Simulation summary

According to DFT-PBEsol, CdPbSeTe (space group P3m1, #156) has a theoretical band gap of 0.60 eV.